Calculated properties

crystal	space group	system	functional	remark	result
zinc-blende BAs	-	Siᵢ, charge state 0, 1×10²⁰ defects per cm³	r2SCAN + T-matrix and Boltzmann transport	this method missed its lab check; its structure depends on the supercell's size	average phonon-defect scattering rate at 1.5 THz due to force-constant changes only 9.4 ns⁻¹; average phonon-defect scattering rate at 2 THz due to force-constant changes only 80 ns⁻¹; average phonon-defect scattering rate at 3 THz due to force-constant changes only 110 ns⁻¹; average phonon-defect scattering rate at 4 THz due to force-constant changes only 130 ns⁻¹; average phonon-defect scattering rate at 6 THz due to force-constant changes only 79 ns⁻¹; average phonon-defect scattering rate at 8 THz due to force-constant changes only 77 ns⁻¹
wurtzite GaN	P6₃mc, no. 186	Bi_Ga, 1E20 defects/cc, defect charge +2, free-carrier scattering off	r2SCAN + T-matrix and Boltzmann transport	this method missed its lab check on dopants that give free carriers; the defect's scattering is probably a little low	average phonon-defect scattering rate at 1 THz due to force-constant changes only 0.023 ns⁻¹; average phonon-defect scattering rate at 1.5 THz due to force-constant changes only 0.14 ns⁻¹; average phonon-defect scattering rate at 2 THz due to force-constant changes only 0.50 ns⁻¹; average phonon-defect scattering rate at 3 THz due to force-constant changes only 3.6 ns⁻¹; average phonon-defect scattering rate at 4 THz due to force-constant changes only 37 ns⁻¹; average phonon-defect scattering rate at 6 THz due to force-constant changes only 34 ns⁻¹
B4 ZnO	-	N_O, neutral charge state, 1 unpaired electron, defect concentration 1 × 10²⁰ cm⁻³	r2SCAN + T-matrix and Boltzmann transport	this method missed its lab check; leaves out scattering by the defect's spin or reorientation; the change in the bonds probably reaches beyond the atoms calculated	average phonon-defect scattering rate at 1.5 THz due to force-constant changes only 2.2 ns⁻¹; average phonon-defect scattering rate at 2 THz due to force-constant changes only 6.0 ns⁻¹; average phonon-defect scattering rate at 3 THz due to force-constant changes only 16 ns⁻¹; average phonon-defect scattering rate at 4 THz due to force-constant changes only 13 ns⁻¹
C	Fd-3m	interstitial Cu, neutral, 1 unpaired electron, 1e20 defects/cm³	r2SCAN + T-matrix and Boltzmann transport	this method missed its lab check; leaves out scattering by the defect's spin or reorientation; rough, as its electronic state depends on the k-points; rough, as an atom is too loosely held to be harmonic; the force constants are rough	average phonon-defect scattering rate at 4 THz due to force-constant changes only 35 ns⁻¹; average phonon-defect scattering rate at 6 THz due to force-constant changes only 13 ns⁻¹; average phonon-defect scattering rate at 8 THz due to force-constant changes only 83 ns⁻¹; average phonon-defect scattering rate at 12 THz due to force-constant changes only 230 ns⁻¹; average phonon-defect scattering rate at 16 THz due to force-constant changes only 170 ns⁻¹; average phonon-defect scattering rate at 24 THz due to force-constant changes only 170 ns⁻¹
zinc blende GeSi	-	erbium substituting for germanium, ordered structure, charge state +1, off-center Er, free-carrier scattering neglected, defect concentration 1 × 10²⁰ cm⁻³	r2SCAN + T-matrix and Boltzmann transport	this method missed its lab check on dopants that give free carriers; the real, disordered material conducts heat much less well; sensitive to a small gap between the defect's levels	average phonon-defect scattering rate at 0.5 THz due to force-constant changes only 0.073 ns⁻¹; average phonon-defect scattering rate at 1 THz due to force-constant changes only 1.3 ns⁻¹; average phonon-defect scattering rate at 1.5 THz due to force-constant changes only 11 ns⁻¹; average phonon-defect scattering rate at 2 THz due to force-constant changes only 83 ns⁻¹; average phonon-defect scattering rate at 3 THz due to force-constant changes only 140 ns⁻¹; average phonon-defect scattering rate at 4 THz due to force-constant changes only 100 ns⁻¹
ZnInGaO₄	R3m, no. 160	Nb_In, ordered model, q = +2, n_def = 1×10²⁰ cm⁻³, without phonon-carrier scattering	PBEsol (partly with r2SCAN force constants) + T-matrix and Boltzmann transport	the same calculation in r2SCAN missed its lab check on dopants that give free carriers; the defect's scattering is probably a little low; the change in the bonds probably reaches beyond the atoms calculated; the real, disordered material conducts heat much less well	average phonon-defect scattering rate at 1 THz due to force-constant changes only 0.51 ns⁻¹; average phonon-defect scattering rate at 1.5 THz due to force-constant changes only 4.4 ns⁻¹; average phonon-defect scattering rate at 2 THz due to force-constant changes only 47 ns⁻¹
monoclinic ZrO₂	-	Niᵢ, 1E20 defects/cc, defect charge +2, free-carrier scattering off	PBEsol (partly with r2SCAN force constants) + T-matrix and Boltzmann transport	the same calculation in r2SCAN missed its lab check on dopants that give free carriers; the defect's scattering is probably a little low; the host's anharmonic force constants fit less well than usual	average phonon-defect scattering rate at 1.5 THz due to force-constant changes only 2.9 ns⁻¹; average phonon-defect scattering rate at 2 THz due to force-constant changes only 6.6 ns⁻¹; average phonon-defect scattering rate at 3 THz due to force-constant changes only 25 ns⁻¹; average phonon-defect scattering rate at 4 THz due to force-constant changes only 78 ns⁻¹; average phonon-defect scattering rate at 6 THz due to force-constant changes only 110 ns⁻¹; average phonon-defect scattering rate at 8 THz due to force-constant changes only 150 ns⁻¹
2H-AlN	-	W_Al, defect charge +2, spin moment 1 μ_B, 1×10²⁰ defects per cm³, phonon-electron scattering not included	HSE06 (partly with r2SCAN force constants) + T-matrix and Boltzmann transport	the same calculation in r2SCAN missed its lab check on dopants that give free carriers; the defect's scattering is probably a little low; leaves out scattering by the defect's spin or reorientation; from a small supercell, whose images affect the defect strongly; the force constants are rough	average phonon-defect scattering rate at 2 THz due to force-constant changes only 1.4 ns⁻¹; average phonon-defect scattering rate at 3 THz due to force-constant changes only 11 ns⁻¹; average phonon-defect scattering rate at 4 THz due to force-constant changes only 89 ns⁻¹; average phonon-defect scattering rate at 6 THz due to force-constant changes only 110 ns⁻¹; average phonon-defect scattering rate at 8 THz due to force-constant changes only 93 ns⁻¹; average phonon-defect scattering rate at 12 THz due to force-constant changes only 100 ns⁻¹
cubic AlAs	-	Cr_Al, defect charge -1, spin moment 4 μ_B, concentration 1·10²⁰ cm⁻³, neglecting scattering by free electrons and holes	r2SCAN + T-matrix and Boltzmann transport	this method missed its lab check on dopants that give free carriers; the defect's scattering is probably a little low; leaves out scattering by the defect's spin or reorientation	average phonon-defect scattering rate at 0.5 THz due to force-constant changes only 0.40 ns⁻¹; average phonon-defect scattering rate at 1 THz due to force-constant changes only 14 ns⁻¹; average phonon-defect scattering rate at 1.5 THz due to force-constant changes only 200 ns⁻¹; average phonon-defect scattering rate at 2 THz due to force-constant changes only 180 ns⁻¹; average phonon-defect scattering rate at 3 THz due to force-constant changes only 80 ns⁻¹; average phonon-defect scattering rate at 4 THz due to force-constant changes only 66 ns⁻¹
zinc-blende ZnSe	F4̄3m, no. 216	Sb_Zn, 1E20 defects/cc, defect charge +1, free-carrier scattering off	r2SCAN + T-matrix and Boltzmann transport	this method missed its lab check on dopants that give free carriers; the defect's scattering is probably a little low	average phonon-defect scattering rate at 0.5 THz due to force-constant changes only 0.91 ns⁻¹; average phonon-defect scattering rate at 1 THz due to force-constant changes only 84 ns⁻¹; average phonon-defect scattering rate at 1.5 THz due to force-constant changes only 92 ns⁻¹; average phonon-defect scattering rate at 2 THz due to force-constant changes only 58 ns⁻¹; average phonon-defect scattering rate at 3 THz due to force-constant changes only 30 ns⁻¹
rutile SnO₂	-	Cl_O, 1E20 defects/cc, defect charge +1, free-carrier scattering off	PBEsol (partly with r2SCAN force constants) + T-matrix and Boltzmann transport	the same calculation in r2SCAN missed its lab check on dopants that give free carriers; the defect's scattering is probably a little low	average phonon-defect scattering rate at 1.5 THz due to force-constant changes only 0.73 ns⁻¹; average phonon-defect scattering rate at 2 THz due to force-constant changes only 4.4 ns⁻¹; average phonon-defect scattering rate at 3 THz due to force-constant changes only 58 ns⁻¹; average phonon-defect scattering rate at 4 THz due to force-constant changes only 50 ns⁻¹; average phonon-defect scattering rate at 6 THz due to force-constant changes only 66 ns⁻¹; average phonon-defect scattering rate at 8 THz due to force-constant changes only 52 ns⁻¹